DFT results

| Formula | Space group | Theory | Near-Fermi-level density of states (DOS, window half-width ≈ 0.2 eV) [states/eV per atom] | Average Fermi velocity [10⁵ m/s] | DOS spin polarization near E<sub>F</sub> [%] | Maximum local spin moment [μ_B] |
|---|---|---|---|---|---|---|
| RuRhCoAl | P3m1, No. 156 | r²SCAN+rVV10 | 0.577 | 4.220 | -17.05 | 2.123 |